monoclinic Hf$_2$ZrSe$_4$Te$_2$ in C2/m was studied in DFT (LDA), where its average DOS within approximately ±0.4 eV of the Fermi level equals 0.187 states/eV per atom. Within MACE-MPA-0+D3(BJ) (machine-learned potential), a neutral Se self-interstitial in tetragonal MgAl$_2$S$_2$Se$_2$ in I4$_1$md (28-atom supercell, referenced to the pure elements) is found to have an energy of formation of 2.0 eV. The (110) surface of 3C-silicon carbide in F$\bar{4}$3m (slab thickness 7.7 Å, H-passivated) was studied in DFT-PBEsol, where its VBM depth below vacuum equals 5.0 eV. Ga incorporated on the Li sublattice in tetragonal lithium antimonide (LiSb) in P4/mmm (1-in-16 replacement) was studied in rev-vdW-DF2 (remark: doubtful), where its average DOS within approximately ±0.4 eV of the Fermi level equals 0.378 states/eV per atom. Within DFT-PBE, S substituting for P in LaFe4P12 in Im-3 (1 in 24) is found to have an energy of substitution of -0.3 eV. Within PET-OMAD-S (machine-learned potential), the (001) surface of monoclinic zirconium nitride fluoride in P2$_1$/c (7.9 Å thick film) is found to have a γ$_{surf}$ of 2.1 J/m². Within DFT (r2SCAN), rhombohedral titanium manganese boride (TiMn$_2$B$_6$) in R$\bar{3}$m is found to have an average DOS within approximately ±0.4 eV of the Fermi level of 0.293 states/eV per atom, a spin polarization P close to the Fermi level of 31.79 % and a largest local magnetic moment (spin contribution) of 2.868 μB. cubic BZO was studied in DFT-PBE, where its compression modulus equals 150 GPa. Within SevenNet-0 (machine-learned potential), orthorhombic intermetallic TaWMo$_2$ in Cmm2 is found to have a lowest zone-center optical phonon frequency (negative if imaginary) of 50.64 cm-1. Within AM05, Sn incorporated on the As sublattice in cubic Th$_4$AsP$_3$ in Im$\bar{3}$m (1-in-4 replacement) (remark: doubtful: it includes the strain energy of another functional's geometry) is found to have an energy of substitution of 2.4 eV. Within rVV10, Sb incorporated on the Te sublattice (site 6 of 6) in trigonal Mo$_2$SeTe$_3$ in P3m1 (1-in-18 replacement) (remark: doubtful: the moment doesn't fit the electron count, so bands are partly filled on this k-mesh) is found to have a total spin moment per cell of 0.550 μB and a largest local magnetic moment (spin contribution) of 0.072 μB. In the lab, HfO2 (monoclinic, P21/c) shows a band gap of 5.7 eV. Within HSE06@PBE, rutile hafnia is found to have a calculated max. energy gap near E$_F$ of 5.834 eV and a calculated energy gap between occupied and unoccupied states of 5.834 eV. Within DFT (LDA), tetragonal calcium indium silicide (CaIn$_2$Si$_2$) in P4mm is found to have a formation enthalpy of 0.1 eV per atom. Within PET-MAD-S 1.6+D3(BJ) (machine-learned potential), orthorhombic magnesium zinc cadmium fluoride (MgZnCd$_2$F$_8$) in Immm is found to have a formation enthalpy of -2.8 eV per atom. A sheet of WMoS2Se2 in Pm (3 layers) was studied in PBE+D3(BJ) (remark: doubtful), where its VBM depth below vacuum equals 5.8 eV. Within DFT-PBEsol, a neutral Si vacancy in β-Si3N4 in P63/m (28-atom cell) (remark: doubtful: the moment doesn't fit the electron count, so bands are partly filled on this k-mesh) is found to have a total spin moment per cell of 3.696 μB and a largest local magnetic moment (spin contribution) of 0.651 μB. monoclinic titanium iridium silicide (TiIrSi$_2$) in P2$_1$/m was studied in PET-OMAD-S (machine-learned potential), where its atomic volume equals 14 Å³/atom. As measured, undoped SnS2 (hexagonal, P-3m1) has a band gap of 2.3 eV. Within r2SCAN+rVV10, Ga incorporated on the Sn sublattice in 2H-tin(IV) sulfide in P$\bar{3}$m1 (+1.6% equibiaxial strain parallel to (0001), Ga doping level 25%) is found to have a calculated max. energy gap near E$_F$ of 1.077 eV and a calculated energy gap between occupied and unoccupied states of 0.000 eV. Within PET-OMAD-S (machine-learned potential), D022 NbGa$_3$ is found to have a formation enthalpy of -0.4 eV per atom. Within DFT-PBEsol, a neutral S vacancy defect (Vac_S) in RbLaS2 (rubidium lanthanum sulfide) in R-3m (vs. pure elements, 28 atoms/cell) is found to have an energy of formation of 4.8 eV. rhombohedral Al$_5$PAs$_4$ in R3m was studied in MACE-MPA-0 (machine-learned potential), where its Voigt–Reuss–Hill shear modulus equals 36.65 GPa, its VRH Young's modulus equals 96.42 GPa, its elastic stiffness coefficient c$_{11}$ equals 144.4 GPa, its elastic stiffness coefficient c$_{12}$ equals 62.77 GPa, its elastic stiffness coefficient c$_{13}$ equals 53.74 GPa and its elastic stiffness coefficient c$_{33}$ equals 153.8 GPa. Within MACE-MPA-0 (machine-learned potential), a neutral Hf vacancy in Hf2NP in R-3m (28-atom cell, from the pure elements) is found to have an energy of formation of 2.4 eV. Within r2SCAN+D4, orthorhombic calcium diantimonide in Cmcm is found to have an average DOS within approximately ±0.2 eV of the Fermi level of 0.298 states/eV per atom. α-Pb$_3$SO$_6$ was studied in HSE06@PBE, where its calculated band gap equals 3.8 eV.